{"compound": "hydroxyl-covered anatase TiO2(001) with a terminal OH density of 4.7 × 10¹⁴ cm⁻²", "system": "surface Ti atom (bonded to 5 O, and to O of the adsorbate; 1.5 Å below the adsorbate-free surface's top heavy atom) beside intact adsorbed EtCOOH, at a coverage of 0.78/nm²", "method": "PBEsol ΔSCF on r²SCAN+rVV10 geometries", "remark": "the real surface's full reconstruction is left out; its calibration, in a metal, may not carry over; less sure for a transition metal in a compound", "binding energy Eb of the titanium 2p3/2 level with respect to the vacuum level of the surface without adsorbates (calibrated to one measured line) [eV]": 463.23}